Q: What does r2SCAN give for Pd12AgAl3 [P4/mmm]?
A: The C_abs/V of a small sphere in water (400–700 nm) is 17 μm²/μm³ and the C_abs/V of a small sphere in water (700–1350 nm) is 4.7 μm²/μm³.

Task: estimate the r2SCAN result for Ru2MoGe [P4/mmm].
Answer: V/N 14.0 A^3/atom

Task: estimate the r2SCAN result for Al4LaNi [No. 51].
Answer: L* value 82, a* coordinate in CIELAB color space -2, colour coordinate b* 2 and C*ab 3

Q: What does r2SCAN+rVV10 shifted to the HSE06 gap give for S6Sb3Y [No. 11]?
A: The long-wavelength index of refraction is 3.01, the optical dielectric constant is 9.07, the real part of the complex refractive index at 589 nm is 3.46, the Δn (long-wavelength limit) is 0.266, the double refraction for 589 nm light is 0.408 and the threshold energy for direct absorption of 1 per micrometer is 2.00 eV.

Q: What does r2SCAN+U shifted to the HSE06 gap give for Ba6Mn2Na2O17Ta2 [No. 164]?
A: The long-wavelength index of refraction is 1.97, the optical dielectric constant is 3.90, the real part of the complex refractive index at 589 nm is 2.02, the Δn (long-wavelength limit) is 0.050, the double refraction for 589 nm light is 0.057 and the Abbe no. is 26.

Task: estimate the r2SCAN result for MnPt2Si [No. 63].
Answer: m(Pt) 0.09 μB, m(Mn) 4.09 μB and m(Si) -0.04 μB

Task: estimate the r2SCAN result for Se4SiZn2 [No. 121].
Answer: electron band mass 0.23 m_0

Q: What does r2SCAN+rVV10 give for beta-Bi2Pd?
A: The λ at the reflectance dip is 580 nm and the dip reflectance is 59 %.

Q: What does r2SCAN give for B2Be3Mo2 [No. 12]?
A: The Drude plasma frequency is 3.81 eV, the √⟨v_F²⟩ is 4.53 ×10⁵ m/s, the interconnect figure of merit ρλ is 16.4 ×10⁻¹⁶ Ω m², the plasma frequency along the direction where it is lowest is 3.31 eV, the maximum Drude plasma frequency is 4.06 eV and the figure of merit ρλ along the optimal transport axis is 14.8 ×10⁻¹⁶ Ω m².

Q: What does r2SCAN+rVV10 give for C16H22O10Pb2 [No. 2]?
A: The number of 6s electrons per lead atom in filled states is 1.9, the VBM-referenced center of mass of the occupied Pb 6s partial DOS is -6.08 eV, the number of 6p electrons per lead atom in filled states is 0.9, the VBM-referenced center of mass of the occupied Pb 6p partial DOS is -3.90 eV, the number of 1s electrons per hydrogen atom in filled states is 0.6 and the VBM-referenced center of mass of the occupied H 1s partial DOS is -5.64 eV.

Task: estimate the r2SCAN result for V5Rh6Ge [Immm].
Answer: max. atomic-sphere spin moment ms 1.33 μB

Q: What does r2SCAN give for CMn5Si [No. 63]?
A: The Drude plasma frequency is 1.83 eV, the √⟨v_F²⟩ is 1.58 ×10⁵ m/s, the interconnect figure of merit ρλ is 26.3 ×10⁻¹⁶ Ω m², the plasma frequency along the direction where it is lowest is 1.49 eV, the maximum Drude plasma frequency is 2.10 eV and the figure of merit ρλ along the optimal transport axis is 21.3 ×10⁻¹⁶ Ω m².

Q: What does r2SCAN give for Sc2CrCo3 [P63/mmc]?
A: The optical reflectivity R at 450 nm is 55 %, the optical reflectivity R at 550 nm is 57 %, the optical reflectivity R at 633 nm is 59 % and the optical reflectivity R at 650 nm is 59 %.

Q: What does r2SCAN give for AcF4Fr [No. 123]?
A: The ΔEf is -3.96 eV per atom.

Task: estimate the r2SCAN result for Co2CrNi [No. 123].
Answer: unscreened Drude plasma energy 4.51 eV, position of the lowest plasmon resonance 11.10 eV, −Re(ε)/Im(ε) at a wavelength of 633 nm 0.02, percentage of solar radiation absorbed by an opaque slab 34 %, luminous transmittance T_lum for a 10 nm thin film 9 % and width of the hyperbolic region 0.00 eV

Task: estimate the r2SCAN result for Au2CuHf [No. 59].
Answer: optical dielectric constant (real part, 633 nm) -0.29 and imaginary dielectric function ε2(633 nm) 15